Calculated properties

regular Zn–O bond near the interface between amorphous InGaZnO₄ and amorphous SiO₂ on top of it, 0.6 Å into the amorphous SiO2 from interface 1, total charge 0, reaction: Zn-O + H2 → Zn-H + H-O / r2SCAN (remark: one path at one site in one model; not checked against measurements) / E_IS relative to neutral site + H₂(g) -0.04 eV / ΔE_TS vs. neutral site + H₂(g) 2.39 eV / E_FS − E(site⁰) − E(H₂, gas) 2.08 eV
gaseous MoCl2(CO), name: carbonyldichloromolybdenum / ωB97X-D3(BJ) (remark: a ground state's spin is unsure) / zero-point vibrational energy (ZPVE) 0.258 eV / lowest harmonic frequency 22 cm^-1 / highest harmonic frequency ω_max 2156 cm^-1
amorphous InGaZnO₄ (a-InGaZnO₄), In atom (bonded to 6 O; 3.96 Å from the defect) at an O vacancy (charge 0; the missing O was bonded to 2 Ga and 1 Zn; nearest metals Ga at 1.6 Å, Ga at 1.6 Å, Zn at 2.0 Å, Zn at 3.8 Å and In at 3.8 Å) / r2SCAN (remark: such values missed their lab check, which had only other elements; a learned potential made the glass) / ¹¹⁵In C_Q -261 MHz / electric-field-gradient (EFG) asymmetry η 0.85
antipolar Pbca Hf₀.₅Zr₀.₅O₂ (010) slab in vacuum (6 cation layers), 5 H₂O adsorbed on each side of the slab per 51 Å² cell, Hf and Zr on alternating planes, indexed to a 10.0 × 5.2 × 5.1 Å bulk cell / one-shot HSE06 on r2SCAN+rVV10 orbitals and geometries (remark: not checked against measurements; some molecules are loosely bound and turn easily; sensitive to the arrangement of H) / change in ionization potential relative to the bare film (from the bulk VBM, averaged over both surfaces) -2.70 eV
fcc Cu Σ9 (221)[1-10] symmetrical tilt grain boundary containing Sc, solute in place of Cu, solute density per area 1.3 nm⁻² / r2SCAN + Landauer transport (remark: this method missed its lab check on pure metals' clean boundaries; may not be converged) / added area-specific resistance vs. the undoped boundary 0.065 fΩ m² / area-normalized resistance 0.315 fΩ m² / electron reflection coefficient R (mean) 26.4 % / Landauer G/A 0.8386 ×10¹⁵ S/m²
Al3Sc (Pm-3m), O trapped at a vacancy of Al, O next to 3 Al and 2 Sc / r2SCAN (remark: rough, from a coarse k-mesh) / relaxation volume ΔV_rel 3.0 Å3
hydrogen interstitial close to the amorphous Al₂O₃/amorphous InGaZn₄O₇ interface, 2.1 Å deep in the amorphous InGaZn₄O₇ measured from interface #2, number of O bonds 1 for charge +1 e and 1 for charge -1 e / HSE06 (remark: one site in one model; shallow levels aren't counted) / most stable charge state over the full E_F range of the a-InGaZn₄O₇ bandgap 1 e
aqueous cleavage of the Si-Si bond of SiF-Si across the dimer of a nine-atom cage cut from Si(100) and capped with H (a cluster model of silicon) by F⁻, 1 M etchant, 3 more waters treated explicitly, associative channel / LC-ωPBE-D3(BJ)/SMD//B3LYP-D4 (remark: this method missed its lab check) / Gibbs energy of activation at 25 °C taken as the largest increase from the reactants or any preceding minimum 60.7 kJ/mol / log10 of the Eyring rate constant per bond (s⁻¹) at 25 °C and 1 M etchant 2.2
clean (100) surface of TiN, reaction SiPh(OMe)3 → C9H13O3Si* + H* (by C-H scission, with the H going to the surface's N; SiPh(OMe)3 = trimethoxy(phenyl)silane), 1.16 nm² supercell / r2SCAN+rVV10 / length of the new H-N bond in the product 1.04 Å
single W adatom on the Rh(111) surface, no reaction with the surface / r2SCAN+rVV10 (remark: this method missed its lab check; the slab's magnetism may be an artefact) / −E_ads, relative to the free atom (positive for stable adsorption) 6.37 eV
dissociative electron ionisation of an isolated GaCl(PH₃) molecule into GaCl⁺, neutral PH₃ and 2 outgoing electrons / ωB97M-V//ωB97X-D3(BJ) (remark: not checked against measurements) / 0 K thermochemical limit for the reaction 10.04 eV
reaction Pt(CH3)3(Cp)* + H* → Pt(CH3)2(Cp)* + CH4* on Si-terminated PtSi(011) (axes b < a < c) / rev-vdW-DF2 / stretched Pt-C bond length in the TS geometry (bond breaking) 2.50 Å / length of the forming C-H bond in the transition state 1.59 Å / modulus of the imaginary harmonic frequency of the transition structure on a rigid slab 895 cm^-1 / transition-state net Bader charge of the adsorbate -0.58 e / zero-point energy contribution to the forward activation barrier -0.07 eV